Relaxed structures from a DFT study of a neutral Sn atom on Ga's site in clean GaN(000-1)-2×2 with Ga adatoms

They can include metastable forms and reference structures, such as a clean host or a free molecule. Learned potentials proposed many of the starting structures, and made any amorphous part.

A slab (Ga62H18N63Sn, net moment 1 μB), relaxed in r2SCAN+rVV10 with the first 45 atoms held:
144
Lattice="11.0051 0 0 -5.5026 9.5307 0 0 0 27.5" pbc="T T F"
H 3.243 0.852 6
H 8.646 2.382 6
H -0.883 3.12 6
H -2.26 4.028 6
H 3.143 5.559 6
H 4.619 6.297 6
H 3.243 7.205 6
H -2.359 8.736 6
H -0.883 9.474 6
N 3.668 0 6.337
N -1.834 3.177 6.337
N 3.668 6.354 6.337
H 9.171 0 6.707
H 0.917 1.588 6.707
H 6.42 1.588 6.707
H 3.668 3.177 6.707
H 0.917 4.765 6.707
H 6.42 4.765 6.707
H -1.834 6.354 6.707
H -4.585 7.942 6.707
H 0.917 7.942 6.707
Ga 3.668 0 8.277
Ga 9.171 0 8.277
Ga 0.917 1.588 8.277
Ga 6.42 1.588 8.277
Ga -1.834 3.177 8.277
Ga 3.668 3.177 8.277
Ga 0.917 4.765 8.277
Ga 6.42 4.765 8.277
Ga -1.834 6.354 8.277
Ga 3.668 6.354 8.277
Ga -4.585 7.942 8.277
Ga 0.917 7.942 8.277
N 1.834 0 8.915
N 7.337 0 8.915
N -0.917 1.588 8.915
N 4.586 1.588 8.915
N 1.834 3.177 8.915
N 7.337 3.177 8.915
N -0.917 4.765 8.915
N 4.585 4.765 8.915
N -3.668 6.354 8.915
N 1.834 6.354 8.915
N -0.917 7.942 8.915
N 4.585 7.942 8.915
Ga 7.338 0.001 10.849
Ga 1.835 3.178 10.849
Ga -3.668 6.355 10.849
Ga 4.584 1.586 10.868
Ga 10.085 1.591 10.861
Ga 7.34 3.175 10.861
Ga -0.918 4.763 10.868
Ga 4.582 4.768 10.861
Ga 1.838 6.352 10.861
Ga -0.92 7.944 10.861
Ga 4.584 7.94 10.868
Ga -3.665 9.529 10.861
N 9.17 0.003 11.507
N 0.917 1.588 11.496
N 6.422 1.589 11.507
N 3.667 3.18 11.507
N 9.169 3.174 11.512
N 0.92 4.766 11.507
N 6.419 4.764 11.496
N -1.835 6.356 11.507
N 3.667 6.351 11.513
N -4.583 7.943 11.507
N 0.917 7.941 11.496
N -1.836 9.528 11.512
Ga 0.917 1.588 13.435
Ga 6.421 4.765 13.435
Ga 0.917 7.943 13.435
Ga 9.167 0.005 13.453
Ga 6.426 1.589 13.453
Ga 3.665 3.183 13.454
Ga 9.169 3.171 13.458
Ga 0.924 4.765 13.454
Ga 3.665 6.348 13.459
Ga -1.836 6.359 13.453
Ga -4.579 7.942 13.453
Ga -1.838 9.526 13.458
N 1.827 0.01 14.102
N -0.905 1.587 14.102
N 4.585 1.59 14.061
N 1.828 3.167 14.105
N 7.331 3.188 14.103
N -0.916 4.766 14.061
N 4.598 4.765 14.106
N 7.331 6.343 14.101
N 1.828 6.364 14.106
N -0.905 7.942 14.102
N 4.585 7.941 14.061
N 1.828 9.521 14.101
Ga 4.584 1.591 15.99
Ga -0.914 4.766 15.99
Ga 4.584 7.94 15.99
Ga 1.819 0.022 16.057
Ga -0.89 1.586 16.057
Ga 1.82 3.152 16.063
Ga 7.325 3.201 16.057
Ga 4.614 4.765 16.064
Ga 7.325 6.33 16.056
Ga 1.82 6.379 16.064
Ga -0.89 7.944 16.057
Ga 1.819 9.508 16.056
N 3.668 0.002 16.616
N 6.418 1.59 16.617
N -1.832 3.178 16.616
N 3.669 3.177 16.622
N 0.917 4.765 16.622
N -1.832 6.353 16.617
N 3.669 6.354 16.622
N 6.418 7.94 16.617
N 3.667 9.528 16.617
N 0.915 1.585 16.844
N 6.424 4.766 16.845
N 0.915 7.947 16.844
Ga 3.722 0.11 18.537
Ga 6.297 1.597 18.538
Ga -1.766 3.279 18.538
Ga -1.766 6.252 18.538
Ga 6.297 7.934 18.538
Ga 3.722 9.421 18.538
Ga 3.704 3.116 18.564
Ga 0.846 4.765 18.564
Ga 3.704 6.415 18.564
Ga 0.921 1.595 18.938
Ga 6.413 4.765 18.938
Ga 0.921 7.936 18.938
N 4.575 1.607 19.202
N -0.896 4.765 19.202
N 4.575 7.924 19.203
N 7.391 0.108 19.302
N 9.968 1.581 19.302
N 7.403 3.076 19.302
N 1.888 3.27 19.3
N 4.478 4.765 19.3
N 1.888 6.26 19.3
N -3.602 6.454 19.302
N -1.037 7.949 19.302
N -3.614 9.423 19.302
Ga 8.254 1.588 20.239
Ga -2.751 7.942 20.239
Sn 2.751 4.765 20.732

A slab (Ga62H18N63Sn, net moment 1 μB), relaxed in r2SCAN+rVV10 with the first 45 atoms held:
144
Lattice="11.0051 0 0 -5.5026 9.5307 0 0 0 27.5" pbc="T T F"
H 3.243 0.852 6
H 8.646 2.382 6
H -0.883 3.12 6
H -2.26 4.028 6
H 3.143 5.559 6
H 4.619 6.297 6
H 3.243 7.205 6
H -2.359 8.736 6
H -0.883 9.474 6
N 3.668 0 6.337
N -1.834 3.177 6.337
N 3.668 6.354 6.337
H 9.171 0 6.707
H 0.917 1.588 6.707
H 6.42 1.588 6.707
H 3.668 3.177 6.707
H 0.917 4.765 6.707
H 6.42 4.765 6.707
H -1.834 6.354 6.707
H -4.585 7.942 6.707
H 0.917 7.942 6.707
Ga 3.668 0 8.277
Ga 9.171 0 8.277
Ga 0.917 1.588 8.277
Ga 6.42 1.588 8.277
Ga -1.834 3.177 8.277
Ga 3.668 3.177 8.277
Ga 0.917 4.765 8.277
Ga 6.42 4.765 8.277
Ga -1.834 6.354 8.277
Ga 3.668 6.354 8.277
Ga -4.585 7.942 8.277
Ga 0.917 7.942 8.277
N 1.834 0 8.915
N 7.337 0 8.915
N -0.917 1.588 8.915
N 4.586 1.588 8.915
N 1.834 3.177 8.915
N 7.337 3.177 8.915
N -0.917 4.765 8.915
N 4.585 4.765 8.915
N -3.668 6.354 8.915
N 1.834 6.354 8.915
N -0.917 7.942 8.915
N 4.585 7.942 8.915
Ga 7.337 0.002 10.849
Ga 1.835 3.179 10.849
Ga -3.667 6.355 10.849
Ga 4.584 1.587 10.868
Ga 10.085 1.591 10.861
Ga 7.34 3.175 10.861
Ga -0.918 4.763 10.868
Ga 4.582 4.768 10.861
Ga 1.838 6.352 10.861
Ga -0.92 7.944 10.861
Ga 4.584 7.939 10.868
Ga -3.665 9.53 10.861
N 9.17 0.003 11.506
N 0.917 1.588 11.499
N 6.421 1.589 11.508
N 3.667 3.18 11.509
N 9.17 3.174 11.512
N 0.92 4.766 11.509
N 6.419 4.764 11.496
N -1.834 6.356 11.508
N 3.667 6.351 11.516
N -4.583 7.943 11.506
N 0.917 7.941 11.496
N -1.836 9.528 11.512
Ga 9.167 0.003 13.45
Ga 0.918 1.591 13.436
Ga 6.417 4.765 13.433
Ga -4.581 7.94 13.45
Ga 0.918 7.94 13.433
Ga 6.423 1.589 13.453
Ga 3.666 3.184 13.454
Ga 9.167 3.174 13.455
Ga 0.924 4.767 13.454
Ga 3.665 6.348 13.463
Ga -1.836 6.357 13.453
Ga -1.835 9.526 13.455
N 1.828 0.009 14.104
N -0.906 1.588 14.104
N 4.583 1.589 14.066
N 1.828 3.167 14.11
N 7.331 3.188 14.102
N -0.915 4.763 14.066
N 4.599 4.765 14.11
N 7.331 6.343 14.1
N 1.827 6.365 14.11
N -0.905 7.942 14.102
N 4.587 7.944 14.064
N 1.828 9.52 14.1
Ga 1.83 0.001 16.047
Ga -0.915 1.586 16.047
Ga 4.573 1.6 15.993
Ga -0.901 4.761 15.993
Ga 4.582 7.937 15.992
Ga 1.837 3.182 16.061
Ga 7.319 3.205 16.052
Ga 4.611 4.768 16.069
Ga 7.326 6.322 16.051
Ga 1.824 6.377 16.069
Ga -0.884 7.941 16.052
Ga 1.812 9.506 16.051
N 6.414 1.591 16.612
N 3.67 3.18 16.647
N 9.168 3.176 16.626
N 0.919 4.769 16.647
N -1.83 6.35 16.612
N 3.671 6.359 16.627
N 6.421 7.936 16.626
N -1.833 9.528 16.627
N 3.662 9.529 16.626
N 0.914 1.583 16.826
N 6.426 4.765 16.85
N 0.914 7.948 16.85
Ga 3.766 0.083 18.546
Ga 6.271 1.595 18.522
Ga -1.811 3.303 18.546
Ga -1.754 6.228 18.522
Ga 6.296 7.889 18.545
Ga 3.684 9.398 18.545
Ga 3.739 3.15 18.599
Ga 0.858 4.813 18.599
Ga 3.711 6.426 18.569
Sn 0.932 1.614 19.008
Ga 6.386 4.767 18.951
Ga 0.935 7.914 18.951
N 4.563 1.6 19.226
N -0.896 4.752 19.226
N 4.585 7.942 19.225
N 7.365 0.105 19.307
N 9.883 1.582 19.34
N 7.373 3.076 19.308
N 4.481 4.793 19.326
N 1.91 6.277 19.326
N -3.592 6.431 19.307
N -1.022 7.924 19.308
N -3.571 9.35 19.34
N 1.939 3.358 19.368
Ga 8.163 1.587 20.266
Ga -2.707 7.863 20.266
Ga 2.813 4.876 20.574

A slab (Ga62H18N63Sn, net moment 1 μB), relaxed in r2SCAN+rVV10 with the first 45 atoms held:
144
Lattice="11.0051 0 0 -5.5026 9.5307 0 0 0 27.5" pbc="T T F"
H 3.243 0.852 6
H 8.646 2.382 6
H -0.883 3.12 6
H -2.26 4.028 6
H 3.143 5.559 6
H 4.619 6.297 6
H 3.243 7.205 6
H -2.359 8.736 6
H -0.883 9.474 6
N 3.668 0 6.337
N -1.834 3.177 6.337
N 3.668 6.354 6.337
H 9.171 0 6.707
H 0.917 1.588 6.707
H 6.42 1.588 6.707
H 3.668 3.177 6.707
H 0.917 4.765 6.707
H 6.42 4.765 6.707
H -1.834 6.354 6.707
H -4.585 7.942 6.707
H 0.917 7.942 6.707
Ga 3.668 0 8.277
Ga 9.171 0 8.277
Ga 0.917 1.588 8.277
Ga 6.42 1.588 8.277
Ga -1.834 3.177 8.277
Ga 3.668 3.177 8.277
Ga 0.917 4.765 8.277
Ga 6.42 4.765 8.277
Ga -1.834 6.354 8.277
Ga 3.668 6.354 8.277
Ga -4.585 7.942 8.277
Ga 0.917 7.942 8.277
N 1.834 0 8.915
N 7.337 0 8.915
N -0.917 1.588 8.915
N 4.586 1.588 8.915
N 1.834 3.177 8.915
N 7.337 3.177 8.915
N -0.917 4.765 8.915
N 4.585 4.765 8.915
N -3.668 6.354 8.915
N 1.834 6.354 8.915
N -0.917 7.942 8.915
N 4.585 7.942 8.915
Ga 7.338 0 10.849
Ga 1.834 3.179 10.849
Ga -3.667 6.356 10.849
Ga 4.584 1.586 10.867
Ga 10.085 1.591 10.861
Ga 7.341 3.176 10.86
Ga -0.918 4.763 10.868
Ga 4.582 4.768 10.861
Ga 1.838 6.352 10.86
Ga -0.92 7.943 10.861
Ga 4.584 7.94 10.868
Ga -3.666 9.529 10.86
N 9.171 0.002 11.509
N 0.917 1.588 11.496
N 6.423 1.59 11.505
N 3.667 3.18 11.508
N 9.17 3.174 11.515
N 0.92 4.767 11.509
N 6.419 4.764 11.496
N -1.835 6.356 11.509
N 3.666 6.351 11.515
N -4.583 7.943 11.509
N 0.917 7.941 11.497
N -1.836 9.528 11.51
Ga 0.916 1.587 13.432
Ga 6.43 1.589 13.447
Ga 6.421 4.766 13.432
Ga 0.918 7.94 13.434
Ga 9.17 0.004 13.455
Ga 3.664 3.185 13.451
Ga 9.17 3.172 13.461
Ga 0.923 4.769 13.454
Ga -1.837 6.357 13.455
Ga 3.662 6.351 13.46
Ga -4.581 7.941 13.456
Ga -1.84 9.522 13.453
N 1.827 0.011 14.106
N -0.904 1.588 14.107
N 4.586 1.589 14.052
N 1.826 3.166 14.104
N 7.33 3.188 14.106
N -0.915 4.766 14.069
N 4.599 4.766 14.105
N 7.331 6.342 14.106
N 1.827 6.364 14.115
N -0.905 7.942 14.102
N 4.585 7.941 14.069
N 1.828 9.521 14.101
Ga 4.591 1.579 15.966
Ga -0.908 4.766 15.998
Ga 4.582 7.935 15.997
Ga 1.814 0.024 16.059
Ga -0.892 1.586 16.061
Ga 1.797 3.156 16.052
Ga 7.326 3.206 16.059
Ga 4.623 4.787 16.053
Ga 7.326 6.331 16.06
Ga 1.823 6.373 16.075
Ga -0.886 7.938 16.052
Ga 1.822 9.502 16.051
N 3.671 0.005 16.616
N 6.415 1.589 16.616
N -1.834 3.177 16.624
N 3.67 3.175 16.597
N 0.919 4.764 16.648
N -1.832 6.355 16.622
N 3.669 6.352 16.647
N -4.586 7.942 16.624
N 3.666 9.529 16.622
N 0.916 1.587 16.86
N 6.422 4.766 16.86
N 0.914 7.948 16.851
Ga 3.726 0.053 18.527
Ga 6.345 1.565 18.527
Ga -1.771 3.285 18.546
Ga -1.767 6.247 18.543
Ga 6.295 7.941 18.546
Ga 3.727 9.42 18.543
Ga 0.818 4.776 18.594
Ga 3.708 6.445 18.593
Sn 3.699 3.123 18.678
Ga 0.921 7.935 18.948
Ga 0.887 1.589 18.97
Ga 6.435 4.791 18.97
N -0.921 4.767 19.235
N 4.586 7.946 19.235
N 7.406 0.097 19.314
N 4.645 1.486 19.286
N 9.954 1.584 19.312
N 7.392 3.071 19.311
N 1.882 6.271 19.317
N -3.598 6.468 19.312
N -1.036 7.93 19.313
N -3.604 9.429 19.311
N 1.797 3.288 19.424
N 4.507 4.853 19.423
Ga 8.256 1.587 20.261
Ga -2.752 7.939 20.261
Ga 2.635 4.968 20.644

A slab (Ga62H18N63Sn, net moment 1 μB), relaxed in r2SCAN+rVV10 with the first 45 atoms held:
144
Lattice="11.0051 0 0 -5.5026 9.5307 0 0 0 27.5" pbc="T T F"
H 3.243 0.852 6
H 8.646 2.382 6
H -0.883 3.12 6
H -2.26 4.028 6
H 3.143 5.559 6
H 4.619 6.297 6
H 3.243 7.205 6
H -2.359 8.736 6
H -0.883 9.474 6
N 3.668 0 6.337
N -1.834 3.177 6.337
N 3.668 6.354 6.337
H 9.171 0 6.707
H 0.917 1.588 6.707
H 6.42 1.588 6.707
H 3.668 3.177 6.707
H 0.917 4.765 6.707
H 6.42 4.765 6.707
H -1.834 6.354 6.707
H -4.585 7.942 6.707
H 0.917 7.942 6.707
Ga 3.668 0 8.277
Ga 9.171 0 8.277
Ga 0.917 1.588 8.277
Ga 6.42 1.588 8.277
Ga -1.834 3.177 8.277
Ga 3.668 3.177 8.277
Ga 0.917 4.765 8.277
Ga 6.42 4.765 8.277
Ga -1.834 6.354 8.277
Ga 3.668 6.354 8.277
Ga -4.585 7.942 8.277
Ga 0.917 7.942 8.277
N 1.834 0 8.915
N 7.337 0 8.915
N -0.917 1.588 8.915
N 4.586 1.588 8.915
N 1.834 3.177 8.915
N 7.337 3.177 8.915
N -0.917 4.765 8.915
N 4.585 4.765 8.915
N -3.668 6.354 8.915
N 1.834 6.354 8.915
N -0.917 7.942 8.915
N 4.585 7.942 8.915
Ga 1.835 3.179 10.848
Ga 7.337 0.001 10.85
Ga 4.587 1.583 10.866
Ga 10.08 1.59 10.859
Ga 7.34 3.176 10.862
Ga -0.923 4.764 10.866
Ga 4.585 4.772 10.86
Ga -3.668 6.355 10.851
Ga 1.84 6.357 10.86
Ga -0.92 7.944 10.862
Ga 4.584 7.939 10.87
Ga -3.663 9.525 10.859
N 9.17 0.002 11.509
N 0.915 1.585 11.488
N 6.423 1.59 11.51
N 3.671 3.18 11.501
N 9.17 3.175 11.515
N 0.918 4.769 11.501
N 6.419 4.764 11.499
N -1.835 6.357 11.51
N 3.666 6.35 11.519
N -4.584 7.942 11.509
N 0.916 7.941 11.499
N -1.836 9.529 11.515
Ga 0.902 1.563 13.415
Ga 3.699 3.185 13.437
Ga 0.909 4.796 13.437
Ga 6.424 4.765 13.44
Ga 0.915 7.946 13.44
Ga 6.431 1.588 13.458
Ga 9.166 3.173 13.462
Ga 3.665 6.348 13.469
Ga -1.84 6.364 13.458
Ga 6.421 7.935 13.456
Ga -1.835 9.525 13.462
Ga 3.661 9.528 13.456
N 1.83 3.169 14.046
N 1.827 0.008 14.106
N -0.906 1.586 14.106
N 4.587 1.589 14.072
N 7.332 3.187 14.111
N -0.917 4.767 14.071
N 4.601 4.765 14.118
N 7.331 6.343 14.108
N 1.826 6.367 14.118
N -0.906 7.944 14.111
N 4.585 7.941 14.072
N 1.828 9.521 14.108
Ga 4.621 1.57 16.004
Ga -0.951 4.787 16.004
Ga 4.577 7.927 16.009
Ga 10.068 1.56 16.061
Sn 1.818 3.148 16.125
Ga 7.328 3.204 16.073
Ga 4.651 4.79 16.085
Ga 7.323 6.325 16.069
Ga 1.823 6.423 16.085
Ga -0.889 7.948 16.073
Ga -3.683 9.499 16.061
Ga 1.816 9.504 16.069
N 3.661 0.008 16.629
N 6.437 1.588 16.632
N -1.824 3.175 16.629
N 3.664 6.345 16.641
N -1.843 6.369 16.632
N 6.41 7.921 16.633
N 3.655 9.511 16.633
N 3.768 3.174 16.683
N 0.865 4.85 16.683
N 0.861 1.491 16.883
N 6.443 4.766 16.861
N 0.906 7.963 16.861
Ga 3.723 0.11 18.562
Ga 6.3 1.59 18.558
Ga -1.766 3.279 18.562
Ga -1.774 6.251 18.558
Ga 3.702 6.412 18.602
Ga 6.291 7.931 18.564
Ga 3.723 9.413 18.564
Ga 3.735 3.116 18.676
Ga 0.831 4.793 18.676
Ga 6.401 4.769 18.99
Ga 0.929 7.928 18.99
Ga 0.92 1.593 19.055
N 4.592 1.582 19.244
N -0.926 4.768 19.244
N 4.577 7.927 19.226
N 7.395 0.106 19.323
N 9.964 1.581 19.33
N 7.401 3.074 19.316
N 1.887 3.269 19.288
N 4.48 4.776 19.347
N 1.897 6.267 19.347
N -3.605 6.457 19.323
N -1.039 7.946 19.316
N -3.613 9.42 19.33
Ga 8.247 1.588 20.262
Ga -2.748 7.936 20.262
Ga 2.777 4.811 20.571

A slab (Ga62H18N63Sn, net moment 1 μB), relaxed in r2SCAN+rVV10 with the first 45 atoms held:
144
Lattice="11.0051 0 0 -5.5026 9.5307 0 0 0 27.5" pbc="T T F"
H 3.243 0.852 6
H 8.646 2.382 6
H -0.883 3.12 6
H -2.26 4.028 6
H 3.143 5.559 6
H 4.619 6.297 6
H 3.243 7.205 6
H -2.359 8.736 6
H -0.883 9.474 6
N 3.668 0 6.337
N -1.834 3.177 6.337
N 3.668 6.354 6.337
H 9.171 0 6.707
H 0.917 1.588 6.707
H 6.42 1.588 6.707
H 3.668 3.177 6.707
H 0.917 4.765 6.707
H 6.42 4.765 6.707
H -1.834 6.354 6.707
H -4.585 7.942 6.707
H 0.917 7.942 6.707
Ga 3.668 0 8.277
Ga 9.171 0 8.277
Ga 0.917 1.588 8.277
Ga 6.42 1.588 8.277
Ga -1.834 3.177 8.277
Ga 3.668 3.177 8.277
Ga 0.917 4.765 8.277
Ga 6.42 4.765 8.277
Ga -1.834 6.354 8.277
Ga 3.668 6.354 8.277
Ga -4.585 7.942 8.277
Ga 0.917 7.942 8.277
N 1.834 0 8.915
N 7.337 0 8.915
N -0.917 1.588 8.915
N 4.586 1.588 8.915
N 1.834 3.177 8.915
N 7.337 3.177 8.915
N -0.917 4.765 8.915
N 4.585 4.765 8.915
N -3.668 6.354 8.915
N 1.834 6.354 8.915
N -0.917 7.942 8.915
N 4.585 7.942 8.915
Ga 1.831 3.179 10.849
Ga -3.667 6.355 10.849
Ga 1.837 9.529 10.848
Ga 4.584 1.587 10.868
Ga 10.085 1.591 10.861
Ga 7.343 3.179 10.86
Ga -0.917 4.763 10.869
Ga 4.583 4.771 10.861
Ga 1.838 6.352 10.862
Ga -0.918 7.941 10.86
Ga 4.584 7.939 10.869
Ga -3.669 9.529 10.86
N 9.171 0.003 11.508
N 0.917 1.588 11.497
N 6.424 1.589 11.504
N 3.667 3.181 11.506
N 9.17 3.174 11.514
N 0.92 4.767 11.511
N 6.419 4.764 11.497
N -1.835 6.356 11.508
N 3.666 6.352 11.517
N -4.583 7.942 11.508
N 0.917 7.941 11.497
N -1.836 9.527 11.509
Ga 0.914 1.59 13.436
Ga 6.452 1.588 13.44
Ga 3.65 3.208 13.444
Ga 6.419 4.769 13.436
Ga 0.921 7.936 13.436
Ga -1.85 9.503 13.445
Ga 9.175 0.004 13.455
Ga -1.829 3.173 13.46
Ga 0.921 4.772 13.46
Ga -1.84 6.352 13.455
Ga 3.661 6.353 13.466
Ga 6.421 7.936 13.455
N 4.585 1.589 14.03
N 1.824 0.009 14.104
N -0.905 1.587 14.11
N 1.824 3.167 14.11
N 7.333 3.19 14.104
N -0.917 4.766 14.072
N 4.6 4.769 14.111
N 7.331 6.343 14.108
N 1.827 6.365 14.119
N -0.904 7.938 14.104
N 4.586 7.942 14.072
N 1.83 9.518 14.103
Ga -0.905 4.766 16.008
Ga 4.579 7.933 16.008
Ga 1.764 0.001 16.057
Ga -0.885 1.585 16.071
Sn 4.578 1.602 16.098
Ga 1.767 3.181 16.073
Ga 7.371 3.238 16.057
Ga 4.616 4.825 16.074
Ga 7.323 6.325 16.07
Ga 1.822 6.374 16.091
Ga -0.88 7.888 16.058
Ga 1.863 9.471 16.057
N 6.544 1.59 16.647
N -1.811 3.179 16.636
N -1.841 6.336 16.636
N 6.406 7.922 16.636
N -1.898 9.424 16.647
N 3.687 9.527 16.636
N 3.603 3.29 16.662
N 0.902 4.783 16.654
N 3.661 6.376 16.654
N 0.923 1.582 16.853
N 6.423 4.757 16.853
N 0.909 7.956 16.856
Ga 3.694 0.051 18.587
Ga 6.363 1.592 18.586
Ga 3.667 3.179 18.638
Ga -1.755 3.285 18.565
Ga 0.846 4.768 18.618
Ga -1.767 6.236 18.564
Ga 3.701 6.416 18.618
Ga 6.286 7.927 18.565
Ga 3.736 9.413 18.564
Ga 0.937 1.614 18.992
N 4.576 1.605 18.975
Ga 6.388 4.76 18.992
Ga 0.934 7.915 18.994
N -0.903 4.764 19.245
N 4.579 7.929 19.245
N 7.405 0.102 19.347
N 9.981 1.581 19.318
N 7.415 3.075 19.345
N 1.89 6.258 19.336
N -3.609 6.442 19.318
N -1.04 7.934 19.346
N -3.62 9.412 19.345
N 1.879 3.28 19.358
N 4.474 4.778 19.357
Ga 8.296 1.587 20.281
Ga -2.771 7.904 20.281
Ga 2.725 4.809 20.589

A slab (Ga62H18N63Sn, net moment 1 μB), relaxed in r2SCAN+rVV10 with the first 45 atoms held:
144
Lattice="11.0051 0 0 -5.5026 9.5307 0 0 0 27.5" pbc="T T F"
H 3.243 0.852 6
H 8.646 2.382 6
H -0.883 3.12 6
H -2.26 4.028 6
H 3.143 5.559 6
H 4.619 6.297 6
H 3.243 7.205 6
H -2.359 8.736 6
H -0.883 9.474 6
N 3.668 0 6.337
N -1.834 3.177 6.337
N 3.668 6.354 6.337
H 9.171 0 6.707
H 0.917 1.588 6.707
H 6.42 1.588 6.707
H 3.668 3.177 6.707
H 0.917 4.765 6.707
H 6.42 4.765 6.707
H -1.834 6.354 6.707
H -4.585 7.942 6.707
H 0.917 7.942 6.707
Ga 3.668 0 8.277
Ga 9.171 0 8.277
Ga 0.917 1.588 8.277
Ga 6.42 1.588 8.277
Ga -1.834 3.177 8.277
Ga 3.668 3.177 8.277
Ga 0.917 4.765 8.277
Ga 6.42 4.765 8.277
Ga -1.834 6.354 8.277
Ga 3.668 6.354 8.277
Ga -4.585 7.942 8.277
Ga 0.917 7.942 8.277
N 1.834 0 8.915
N 7.337 0 8.915
N -0.917 1.588 8.915
N 4.586 1.588 8.915
N 1.834 3.177 8.915
N 7.337 3.177 8.915
N -0.917 4.765 8.915
N 4.585 4.765 8.915
N -3.668 6.354 8.915
N 1.834 6.354 8.915
N -0.917 7.942 8.915
N 4.585 7.942 8.915
Ga 10.047 1.59 10.845
Ga 1.854 3.212 10.834
Ga -3.646 9.496 10.845
Ga 7.33 0.001 10.854
Ga 4.586 1.587 10.874
Ga 7.333 3.176 10.866
Ga -0.919 4.765 10.874
Ga 4.586 4.774 10.867
Ga -3.664 6.348 10.854
Ga 1.841 6.358 10.867
Ga -0.916 7.938 10.866
Ga 4.582 7.936 10.873
N 0.916 1.587 11.421
N 9.168 0.001 11.515
N 6.421 1.589 11.515
N 3.669 3.181 11.518
N 9.168 3.175 11.521
N 0.92 4.768 11.518
N 6.419 4.764 11.503
N -1.834 6.355 11.515
N 3.667 6.352 11.523
N -4.583 7.941 11.515
N 0.917 7.941 11.503
N -1.834 9.527 11.521
Sn 0.919 1.591 13.471
Ga 6.421 1.589 13.474
Ga 3.713 3.207 13.475
Ga 9.124 3.203 13.475
Ga 0.921 4.82 13.475
Ga 6.417 4.765 13.453
Ga 3.666 6.349 13.485
Ga -1.835 6.355 13.474
Ga 0.918 7.94 13.453
Ga 6.42 7.888 13.469
Ga -1.788 9.504 13.475
Ga 3.621 9.504 13.469
N 4.578 1.589 14.077
N 10.003 1.587 14.145
N 7.312 3.188 14.118
N -0.913 4.76 14.077
N 4.609 4.781 14.126
N 7.34 6.327 14.116
N 1.836 6.382 14.126
N -0.895 7.926 14.118
N 4.589 7.948 14.076
N -3.627 9.457 14.145
N 1.809 9.52 14.116
N 1.877 3.25 14.152
Ga 4.581 1.6 16.029
Ga -0.905 4.767 16.029
Ga 4.578 7.93 16.028
Ga 1.83 0 16.14
Ga -0.915 1.585 16.139
Ga 7.316 3.206 16.093
Ga 4.614 4.77 16.112
Ga 7.326 6.318 16.091
Ga 1.824 6.381 16.112
Ga -0.881 7.939 16.092
Ga 1.809 9.504 16.091
Ga 1.836 3.18 16.161
N 6.418 1.59 16.63
N 9.165 3.185 16.637
N -1.832 6.354 16.63
N 3.669 6.355 16.647
N 6.415 7.928 16.637
N -1.824 9.53 16.637
N 3.658 9.52 16.637
N 3.68 3.178 16.655
N 0.912 4.776 16.655
N 0.913 1.582 16.825
N 6.427 4.765 16.863
N 0.914 7.948 16.863
Ga 3.735 0.113 18.573
Ga 6.293 1.595 18.564
Ga 3.707 3.121 18.629
Ga -1.769 3.292 18.573
Ga 0.85 4.771 18.629
Ga -1.766 6.248 18.564
Ga 3.699 6.406 18.617
Ga 6.287 7.926 18.572
Ga 3.721 9.408 18.572
Ga 0.932 1.615 19.022
Ga 6.387 4.765 19.001
Ga 0.933 7.914 19.001
N 4.582 1.601 19.234
N -0.905 4.769 19.234
N 4.575 7.924 19.234
N 7.391 0.106 19.323
N 9.968 1.582 19.313
N 7.4 3.076 19.323
N 1.89 3.274 19.327
N 4.471 4.766 19.339
N 1.893 6.255 19.339
N -3.604 6.453 19.323
N -1.037 7.947 19.323
N -3.614 9.424 19.313
Ga 8.252 1.588 20.254
Ga -2.751 7.94 20.256
Ga 2.756 4.773 20.569
